Q: What does DFT (r2SCAN) give for HfZrGeTiO8 (space group P2) (remark: doubtful: it includes the strain energy of another functional's geometry)?
A: The mixing energy relative to HfZr2TiO8 and HfGe2TiO8 in the C222 structure is 14.58 meV/atom.